Computed values

monoclinic Ta$_{2}$WMo$_{6}$ (space group C2/m) was studied in HSE06 (remark: doubtful: it includes the strain energy of another functional's geometry), where its formation energy equals -0.10 eV/atom.
tetragonal SnC$_{2}$Si$_{5}$ (space group P$\bar{4}$2m) was studied in PBEsol, where its formation energy equals 0.35 eV/atom.
hexagonal YPO$_{4}$ (space group P6$_{2}$22) was studied in LDA (remark: doubtful: it includes the strain energy of another functional's geometry), where its formation energy equals -3.14 eV/atom.
Within r²SCAN, Ca2MgTeS2 (space group Immm) is found to have a formation energy of -1.90 eV/atom.